{"compound": "HF + Ga(OH)2(NHGaF2(H2O))(H2O) = Ga(OH)2(NH2)(H2O) + GaF3(H2O) (aqueous, left to right)", "system": "undissociated molecules at 1 mol/L in pure water, no explicit solvent", "method": "LC-ωPBE-D3(BJ)/SMD//B3LYP-D4", "remark": "checked against only a few measurements; the continuum hydrates HF too weakly", "reaction free energy at 25 °C [kJ/mol]": -32.1}
{"compound": "reaction H2O + HfF3(NH2) → NH3 + HfF3(OH) in aqueous solution", "system": "undissociated molecules at 1 mol/L in pure water, no explicit solvent", "method": "ωB97M-V/C-PCM//B3LYP-D4", "remark": "checked against only a few measurements", "reaction free energy at 25 °C [kJ/mol]": -69.7}
{"compound": "aqueous reaction NH2OH + H16OSi10 (SMILES O[SiH]1[SiH]2[SiH2][SiH]3[SiH2][SiH]([SiH2]2)[SiH2][SiH]1[SiH2]3) → H19NO2Si10 (SMILES NO[SiH](O)[SiH]1[SiH2][SiH]2[SiH2][SiH2][SiH2][SiH]([SiH2]2)[SiH2]1)", "system": "undissociated molecules at 1 mol/L in pure water, no explicit solvent", "method": "ωB97M-V/C-PCM//B3LYP-D4", "remark": "checked against only a few measurements", "reaction free energy at 25 °C [kJ/mol]": -49.5}
{"compound": "aqueous reaction H3PO4 + Si(OH)3(OSc(OH)2(H2O)) → Sc(OH)2(OP(O)(OH)2)(H2O) + Si(OH)4", "system": "undissociated molecules at 1 mol/L in pure water, no explicit solvent", "method": "ωB97M-V/SMD//B3LYP-D4", "remark": "checked against only a few measurements", "reaction free energy at 25 °C [kJ/mol]": -40.0, "reaction electronic energy [kJ/mol]": -35.5}
{"compound": "reaction HF + Si(OH)2(CH2OH)(OSiH3) → SiF(OH)2(CH2OH) + SiH3(OH) in aqueous solution", "system": "undissociated molecules at 1 mol/L in pure water, no explicit solvent", "method": "LC-ωPBE-D3(BJ)/SMD//B3LYP-D4", "remark": "checked against only a few measurements; the continuum hydrates HF too weakly", "reaction free energy at 25 °C [kJ/mol]": -28.5}
{"compound": "the aqueous reaction S(O)2(OH)(OOH) + SiH3(GeH3) → H2SO4 + SiH2(OH)(GeH3)", "system": "undissociated molecules at 1 mol/L in pure water, no explicit solvent", "method": "PBE0-D3(BJ)/SMD//B3LYP-D4", "remark": "checked against only a few measurements", "reaction free energy at 25 °C [kJ/mol]": -422.9}
{"compound": "reaction HF + Si(OH)3(OGeF3) → Si(OH)4 + GeF4 in aqueous solution", "system": "undissociated molecules at 1 mol/L in pure water, no explicit solvent", "method": "r²SCAN-D4/SMD//B3LYP-D4", "remark": "checked against only a few measurements; the continuum hydrates HF too weakly", "reaction free energy at 25 °C [kJ/mol]": -9.0}
{"compound": "aqueous-phase reaction CH3C(O)OOH + Si(OH)3(Si(GeH3)2(SiH3)) -> CH3COOH + Si(OH)3(OSi(GeH3)2(SiH3))", "system": "undissociated molecules at 1 mol/L in pure water, no explicit solvent", "method": "r²SCAN-D4/SMD//B3LYP-D4", "remark": "checked against only a few measurements", "reaction free energy at 25 °C [kJ/mol]": -496.0}
{"compound": "HCl + Sc(OH)2(OScCl2(H2O))(H2O) = ScCl3(H2O) + Sc(OH)3(H2O) (aqueous, left to right)", "system": "undissociated molecules at 1 mol/L in pure water, no explicit solvent", "method": "PBE0-D3(BJ)/SMD//B3LYP-D4", "remark": "checked against only a few measurements", "reaction free energy at 25 °C [kJ/mol]": -4.1}
{"compound": "reaction HOCl + GeH(OH)2(GeH3) → HCl + GeH(OH)2(OGeH3) in aqueous solution", "system": "undissociated molecules at 1 mol/L in pure water, no explicit solvent", "method": "PBE0-D3(BJ)/SMD//B3LYP-D4", "remark": "checked against only a few measurements", "reaction free energy at 25 °C [kJ/mol]": -273.6}
{"compound": "aqueous reaction H3PO4 + Ga(OH)2(NHGaCl2(H2O))(H2O) → P(O)(OH)2(OGaCl2(H2O)) + Ga(OH)2(NH2)(H2O)", "system": "undissociated molecules at 1 mol/L in pure water, no explicit solvent", "method": "r²SCAN-D4/SMD//B3LYP-D4", "remark": "checked against only a few measurements", "reaction free energy at 25 °C [kJ/mol]": -30.3}
{"compound": "reaction NH2OH + Ge(OH)(SiH3)3 → Ge(OH)(ONH2)(SiH3)2 + SiH4 in aqueous solution", "system": "undissociated molecules at 1 mol/L in pure water, no explicit solvent", "method": "DLPNO-CCSD(T)/CBS//B3LYP-D4 plus ωB97M-V/SMD solvation", "remark": "checked against only a few measurements", "reaction free energy at 25 °C [kJ/mol]": -15.0}
{"compound": "the aqueous reaction H2O2 + Sc(OH)2(NHScCl2(H2O))(H2O) → ScCl2(OOH)(H2O) + Sc(OH)2(NH2)(H2O)", "system": "undissociated molecules at 1 mol/L in pure water, no explicit solvent", "method": "DLPNO-CCSD(T)/CBS//B3LYP-D4 plus ωB97M-V/SMD solvation", "remark": "checked against only a few measurements", "reaction free energy at 25 °C [kJ/mol]": -61.8}
{"compound": "the aqueous reaction S(O)2(OH)(OOH) + GeH2(OH)(SiH3) → H2SO4 + GeH2(OH)(OSiH3)", "system": "undissociated molecules at 1 mol/L in pure water, no explicit solvent", "method": "r²SCAN-D4/SMD//B3LYP-D4", "remark": "checked against only a few measurements", "reaction free energy at 25 °C [kJ/mol]": -456.9}
{"compound": "reaction CH3C(O)OOH + SiF3(SiH2CH3) → CH3COOH + SiF3(OSiH2CH3) in aqueous solution", "system": "undissociated molecules at 1 mol/L in pure water, no explicit solvent", "method": "DLPNO-CCSD(T)/CBS//B3LYP-D4 plus ωB97M-V/SMD solvation", "remark": "checked against only a few measurements", "reaction free energy at 25 °C [kJ/mol]": -560.0}
{"compound": "reaction of Sn(OH)3(OSnF2(OH)) with HF in water to yield SnF3(OH) and Sn(OH)4", "system": "undissociated molecules at 1 mol/L in pure water, no explicit solvent", "method": "ωB97M-V/SMD//B3LYP-D4", "remark": "checked against only a few measurements; the continuum hydrates HF too weakly", "reaction free energy at 25 °C [kJ/mol]": -24.2, "reaction electronic energy [kJ/mol]": 0.2}